Within DFT-r2SCAN, Mo3Al8 (space group C2/m) (-2% uniaxial strain along [010]) is found to have a density of electronic states g(E) within roughly 0.4 eV on either side of the Fermi level of 0.179 states/eV per atom, a strain energy Es of 4.048 meV atom⁻¹ and a uniaxial stress σ (positive in tension) of -4.319 GPa. Within DFT-PBE, ordered FeGe₀.₅Si₀.₅ (space group No. 187) (+1% biaxial strain in the (0001) plane) is found to have a density of electronic states g(E) within roughly 0.4 eV on either side of the Fermi level of 0.810 states/eV per atom, a spin polarisation in the vicinity of the Fermi level of -58.81 % and a largest on-site spin moment of 1.193 μ_B. Within SCAN, WRu₃O₈ (tungsten ruthenium oxide) (space group No. 65) is found to have a density of electronic states g(E) within roughly 0.4 eV on either side of the Fermi level of 0.461 states/eV per atom. Within DFT-PBE, ordered PdSe₀.₇₅S₁.₂₅ (space group No. 146) (-1.6% biaxial strain in the (0001) plane) is found to have a density of electronic states g(E) within roughly 0.4 eV on either side of the Fermi level of 0.598 states/eV per atom, a strain energy Es of 3.660 meV atom⁻¹ and an avg. in-plane stress (+ = tension) of -1.952 GPa. Ti3W9Al4 (space group C2) (-0.8% biaxial strain in the (001) plane) was studied in DFT-PBE, where its density of electronic states g(E) within roughly 0.4 eV on either side of the Fermi level equals 0.720 states/eV per atom, its strain energy Es equals 3.179 meV atom⁻¹ and its avg. in-plane stress (+ = tension) equals -3.856 GPa. Within DFT-PBE, D88 Ti₅Si₃ is found to have a density of electronic states g(E) within roughly 0.4 eV on either side of the Fermi level of 0.661 states/eV per atom. Y₅Si₃ (yttrium silicide) (space group No. 193) (-0.5% uniaxial strain along [0001]) was studied in DFT-r2SCAN, where its density of electronic states g(E) within roughly 0.4 eV on either side of the Fermi level equals 0.556 states/eV per atom, its strain energy Es equals 0.208 meV atom⁻¹ and its uniaxial stress σ (positive in tension) equals -0.572 GPa. ordered Ta₀.₅Nb₀.₅N (space group No. 6) (-1% uniaxial strain along [100]) was studied in DFT-PBEsol, where its density of electronic states g(E) within roughly 0.4 eV on either side of the Fermi level equals 0.136 states/eV per atom, its strain energy Es equals 1.597 meV atom⁻¹ and its uniaxial stress σ (positive in tension) equals -4.369 GPa. BiAsPI (space group No. 156) was studied in DFT-PBEsol, where its density of electronic states g(E) within roughly 0.4 eV on either side of the Fermi level equals 0.372 states/eV per atom. SnRe₃S₄Se₄ (space group No. 25) was studied in WC, where its density of electronic states g(E) within roughly 0.4 eV on either side of the Fermi level equals 0.336 states/eV per atom. Within DFT-PBEsol, the Mn-Fe compound MnFe₂ (space group No. 12) is found to have a density of electronic states g(E) within roughly 0.4 eV on either side of the Fermi level of 1.161 states/eV per atom and a largest on-site spin moment of 1.449 μ_B. Within DFT-PBEsol, VMo₃C₂ (vanadium molybdenum carbide) (space group No. 7) (-2% biaxial strain in the (001) plane) is found to have a density of electronic states g(E) within roughly 0.4 eV on either side of the Fermi level of 0.555 states/eV per atom, a strain energy Es of 16.31 meV atom⁻¹ and an avg. in-plane stress (+ = tension) of -11.34 GPa.